Calculated properties

DFT (r2SCAN) gives iron incorporated on the nickel sublattice (FeNi) in Ru₂NiCu (P2/m) (1 of 8 replaced) a DOS near EF (about ±0.4 eV) of 1.151 states/eV per atom, a spin polarization near the Fermi level of 2.66 %, a total spin moment per cell of 6.952 μ_B and a maximum local spin moment of 3.142 μ_B.

hybrid DFT (HSE06) gives Y₂Ni₃IrGe₄ (P4̄m2) a DOS near EF (about ±0.4 eV) of 0.340 states/eV per atom.

r2SCAN+SOC gives yttrium incorporated on the indium sublattice (YIn) (11-fold site) in Pd₂In₃ (P3̄m1) (1 of 18 replaced) a DOS near EF (about ±0.4 eV) of 0.289 states/eV per atom.

hybrid DFT (HSE06) gives Zr₄ZnCdO (P1̄) a DOS near EF (about ±0.4 eV) of 0.561 states/eV per atom and an excess enthalpy over a mechanical mixture of C2/m Zr₄Zn₂O and C2/m Zr₄Cd₂O of 14.62 meV/atom.

DFT (PBEsol) gives titanium incorporated on the zirconium sublattice (TiZr) (next to 5 Rh and 3 Ru) in Zr₃RuRh₂ (P3̄m1) (1 of 18 replaced) a DOS near EF (about ±0.4 eV) of 0.875 states/eV per atom.

DFT (PBEsol) gives a neutral vacancy on the aluminum sublattice (VAl) in Ca₅Mg₄Al (P4/mmm) (simulation box of 40 atoms) a DOS near EF (about ±0.4 eV) of 0.805 states/eV per atom.

HSE03 predicts that La₄Cu₂O (I4/mmm) has a DOS near EF (about ±0.4 eV) of 0.723 states/eV per atom.

hybrid DFT (HSE06) gives neutral antisite nickel on the manganese sublattice (NiMn) in Mn₂CoPtNi₈ (P2/m) (simulation box of 24 atoms) a DOS near EF (about ±0.4 eV) of 0.269 states/eV per atom, a spin polarization near the Fermi level of -16.39 %, a total spin moment per cell of 29.84 μ_B and a maximum local spin moment of 3.865 μ_B.

DFT (PBEsol) gives a neutral Si vacancy (next to 3 Ni and 6 Ta) in TaNiSi (P-62m) (27-atom cell) a DOS near EF (about ±0.4 eV) of 0.716 states/eV per atom.

DFT (PBEsol) gives palladium incorporated on the nickel sublattice (PdNi) (site 1 of 5) in CrFeNi₁₄ (P4/mmm) (1 of 28 replaced) a DOS near EF (about ±0.4 eV) of 1.448 states/eV per atom, a spin polarization near the Fermi level of -24.45 %, a total spin moment per cell of 19.96 μ_B and a maximum local spin moment of 2.823 μ_B.

MN15-L gives TiAl₃N₄ (I4/mmm) a DOS near EF (about ±0.4 eV) of 0.240 states/eV per atom.

optB86b-vdW gives Ti₆CoNi₂Pd₃ (Cmmm) a DOS near EF (about ±0.4 eV) of 1.252 states/eV per atom.

rVV10 predicts that titanium incorporated on the vanadium sublattice (Ti(V)) in V₂NbMoS₈ (Imm2) (1 of 4 replaced) has a DOS near EF (about ±0.4 eV) of 0.493 states/eV per atom, a spin polarization near the Fermi level of 17.59 %, a total spin moment per cell of 3.137 μ_B and a maximum local spin moment of 0.861 μ_B.

DFT (r2SCAN) gives a neutral vacancy on the barium sublattice (VBa) (site 2 of 2) in Ba₆Pt₂PdAu (R3) (simulation box of 30 atoms) a DOS near EF (about ±0.4 eV) of 0.603 states/eV per atom.

vdW-DF3-opt1 predicts that NbMo₄PtAl₂ (Pm) has a DOS near EF (about ±0.4 eV) of 0.659 states/eV per atom.

r2SCAN+SOC gives a neutral vacancy on the gallium sublattice (VGa) in Hf₆PdGa₂ (P6̄2m) (simulation box of 27 atoms) a DOS near EF (about ±0.4 eV) of 0.864 states/eV per atom.

DFT-LDA gives a neutral vacancy on the nickel sublattice (VNi) in Rh₂NiAl₃ (P4/mmm) (simulation box of 24 atoms) a DOS near EF (about ±0.4 eV) of 0.339 states/eV per atom.

DFT (PBEsol) gives Mg substituting for Ta in TaS2 (R-3m) (1 in 8) (remark: doubtful) a DOS near EF (about ±0.4 eV) of 0.363 states/eV per atom.

hybrid DFT (HSE06) gives bismuth incorporated on the antimony sublattice (BiSb) (4-fold site) in Sr₂PdCu₄Sb₃ (C222) (1 of 9 replaced) a DOS near EF (about ±0.4 eV) of 0.225 states/eV per atom.

DFT (r2SCAN) predicts that BaIrP (P2₁3) has a DOS near EF (about ±0.4 eV) of 0.295 states/eV per atom.

DFT (PBEsol) gives Hf₄FeZn₃ (P4/mmm) a DOS near EF (about ±0.4 eV) of 0.539 states/eV per atom, a spin polarization near the Fermi level of 13.83 % and a maximum local spin moment of 0.864 μ_B.

DFT-LDA gives Cd substituting for Al (next to 10 Al and 2 Si) in Al8Si (I4/mmm) (1 in 64) a DOS near EF (about ±0.4 eV) of 0.401 states/eV per atom.

hybrid DFT (HSE06) gives Nb substituting for Zr in Zr2N2Te (P-3m1) (1 in 12) a DOS near EF (about ±0.4 eV) of 0.108 states/eV per atom.

DFT (r2SCAN) gives hafnium incorporated on the zirconium sublattice (HfZr) (site 2 of 3) in Zr₃Ti₃NbN₇ (R3m) (11.1% Hf doping) a DOS near EF (about ±0.4 eV) of 0.383 states/eV per atom.